First-principles data

| formula | space group | method | ΔEf [eV per atom] |
|---|---|---|---|
| BaTa₂O₆ | #123 | SevenNet-l3i5 (machine-learned potential) | -2.95 |
| MgNbGa2 | P4/mmm | DFT (PBEsol) | -0.20 |
| HfGeO4 | Cmmm | MACE-MPA-0 (machine-learned potential) | -2.68 |
| RbNaAuBi | #40 | r2SCAN meta-GGA | -0.44 |